[r²SCAN] substitutional nitrogen impurity (N_O) in an amorphous oxide of Ga and Zn in the atomic ratio 1:1, at an O site originally bonded to Ga at 1.85 Å, Ga at 1.89 Å, Zn at 1.97 Å (remark: a learned potential made the glass; not checked against measurements, and a related check on crystals missed; a single hole may be bound too weakly; one site in one model; includes a lasting rearrangement of the glass): effective correlation energy U_eff = 0.29 eV
[HISS] O_i point defect near the interface of a-Hf0.5Zr0.5O2 on a-SiO2, 5.8 Å into the amorphous Hf0.5Zr0.5O2 from interface 2, bonded to 2 O at charge +2, bonded to 1 Hf + 2 Zr at charge -2 (remark: one site in one model; the defect moves or rebonds away from this site; not converged with the cell's size; its depth differs with its charge; the same calculation in HSE06 missed its lab check): defect effective U parameter centered on charge state -1 = -1.43 eV